DFT results

formula, system, method, bond length r(O-H) at the H bearing the most positive charge [Å], zero-point vibrational energy (ZPVE) [kJ mol⁻¹], CN of Zr
[Zr(C6H5O)(OH)(H2O)6]2+ cation in aqueous media, "dodecahedral, singlet, ligand bound by 1 phenolic O; ligand, in any protonation state: phenolate", B3LYP-D4/C-PCM with no outer waters, 0.971, 673.1, 8